[SevenNet-0+D3(BJ) (machine-learned potential)] Sc2InN3 (Immm): shear modulus (Hill average) = 100.2 GPa, Young's modulus (Hill average) = 255.6 GPa, Poisson's ratio (Hill average) = 0.276, longitudinal speed of sound in a polycrystal = 7.425 km/s, transverse speed of sound in a polycrystal = 4.133 km/s, elastic Debye temperature = 604.5 K
[PBEsol] ordered Sn0.25Si0.75 (P3m1), at 1.5 GPa: volume = 23 Å³ per atom
[PBE] In4Ga2Sb3As3 (P-4m2), +2% uniaxial strain along [110]: energy relative to the unstrained cell = 1.486 meV/atom, uniaxial stress, positive in tension = 0.863 GPa
[PBE] LaNiSnH2 (P63/mmc), +1.5% uniaxial strain along [0001]: volume = 15 Å³ per atom